Computed values

According to r²SCAN, Ti2Zn3N4 (space group Pmc2_1, orthorhombic) has a ΔE_f of -0.9 eV/atom.
At the r²SCAN+rVV10 level, AlHg3CuO5 (space group Pc, monoclinic) shows a ΔE_f of -1.2 eV/atom.
At the r²SCAN+U level, In3NiO6 (space group R3, rhombohedral) shows a ΔE_f of -1.6 eV/atom.
According to r²SCAN+U, Cu4Fe2O5 (space group Pc) has a ΔE_f of -1.0 eV/atom.